{"formula": "Ga-Zn-O in the amorphous phase (Ga:Zn at. ratio 1:2)", "case": "O atom (bonded to 2 Ga and 2 Zn at 1.92 to 2.24 Å), pristine structure from quench run 1", "xc": "HSE06 on r²SCAN geometries", "remark": "such values missed their lab check; a learned potential made the glass", "¹⁷O QCC (C_Q) [MHz]": -3.34}
{"formula": "elemental ruthenium (Ru)", "sg": "P6_3/mmc, #194", "case": "point defect B_i, p(B2H6) = p(H2) = 1 bar, assuming no compound formation", "xc": "r²SCAN+rVV10 on rescaled r²SCAN geometries", "remark": "the same calculation in r2SCAN missed its lab check on heats of solution", "common logarithm of the equilibrium B-to-host atom ratio in solid solution at 100 °C": -6.8}
{"formula": "gas-phase dissociative electron attachment e⁻ + tBuF → CH3CFCH3⁻ + CH3", "case": "parent molecule: tert-butyl fluoride", "xc": "ωB97M-V//ωB97X-D3(BJ)", "remark": "not checked against measurements", "thermochemical threshold at 0 K [eV]": 3.67}
{"formula": "aqueous reaction HF + [B(OH)3(OSiH3)]⁻ → [BF(OH)3]⁻ + SiH3(OH)", "case": "purely implicit solvation in pure water, undissociated molecules at 1 M", "xc": "r²SCAN-D4/SMD//B3LYP-D4", "remark": "ωB97M-V favors borates' fluorination far too much, to judge by measurements; the continuum hydrates HF too weakly; continuum solvation is poor at so high a charge", "ΔrG(25 °C) [kJ/mol]": -50.4}
{"formula": "β-trisilicon tetranitride", "case": "point defect Bi_Si, total magnetic moment 1 μB for q = -2 and 0 μB for q = -3", "xc": "r2SCAN", "remark": "it has rearranged away from the named sites; such values missed their lab check", "relaxation energy in charge state -2, from the equilibrium geometry of charge state -3 [eV]": 1.41, "relaxation energy in charge state -3, from the equilibrium geometry of charge state -2 [eV]": 0.87}
{"formula": "gaseous Bi(NEt2)3", "xc": "PBE0-D3(BJ)", "minimum Bi-N distance from the central atom to a ligand [Å]": 2.141, "longest bismuth-nitrogen distance from centre to ligand [Å]": 2.153, "q(Bi) of the central atom, IAO [e]": 1.07, "Q_Bader of the central Bi [e]": 1.46}
{"formula": "single N-for-O substitution in amorphous-phase InGaZnO4", "case": "O site with d(O–Ga) = 1.84 Å, d(O–Zn) = 1.96 Å, d(O–In) = 2.19 Å in the defect-free cell", "xc": "r2SCAN", "remark": "a learned potential made the glass; not checked against measurements, and a related check on crystals missed; a single hole may be bound too weakly; one site in one model; includes a lasting rearrangement of the glass", "effective correlation energy U [eV]": 0.93}
{"formula": "Zr2Cd", "sg": "I4/mmm, #139", "case": "r²SCAN geometry", "xc": "PBEsol + Boltzmann transport with a constant mean free path", "remark": "the same calculation in r2SCAN missed its lab check", "nH(295 K) from the magnitude of the mean Hall coefficient [×10²² cm⁻³]": 2.99, "μH(295 K) per nm of mean free path [cm² V⁻¹ s⁻¹]": 1.60}
{"formula": "diamond cubic elemental silicon", "case": "Ga_Si–Ga_Si, charge-state-specific ground-state geometry", "xc": "HSE06", "remark": "the pair may not be bound", "(-/2-) CTL above the VBM [eV]": 0.91, "∂(ε(-1/-2) − E_VBM)/∂P [meV/GPa]": -5, "d(EC − ET)/dp, -1/-2 level [meV/GPa]": -12}
{"formula": "a C dangling bond (backed by three Si) near the interface of SiO2 on the polar faces of 4H-SiC", "case": "0.8 Å into the 4H-SiC from interface 2, the C face, (000-1), of 4H-SiC against SiO2, total charge +1, reaction: C-H + H in a bond of the channel → bare C + H2", "xc": "HSE06", "remark": "one path at one site in one model; an end point may not be fully relaxed; more than one step, with one saddle converged; this method missed its lab check", "barrier height for the reverse reaction [eV]": 0.42}
{"formula": "wurtzite InN", "sg": "P63mc", "case": "Ni on In's site", "xc": "r²SCAN with HSE06 band edges", "remark": "a charge may not be stable; this method missed its lab check", "maximum stable charge state [e]": 3, "lowest stable charge state [e]": 0.00}
{"formula": "gas-phase electron-impact dissociative ionization TiF(NH3) + e⁻ → NH3⁺ + TiF + 2e⁻", "xc": "PBE0-D3(BJ)//ωB97X-D3(BJ)", "remark": "not checked against measurements; a ground state's spin is unsure", "thermochemical threshold at 0 K [eV]": 10.99}